Simulation summary

| Compound | Space group | Method | Calculated widest gap in the density of states around EF [eV] | Calculated electronic gap between occupied and empty levels [eV] | observed |
|---|---|---|---|---|---|
| orthorhombic Mg2 O5 Zn3 | Imm2 | r2SCAN | 2.039 | 2.039 | Zn0.6Mg0.4O (alloy, wurtzite, P63mc): optical gap 4.35 eV (film, 298 K, direct-gap plot, excitonic edge, barrier layer, optical transmittance) |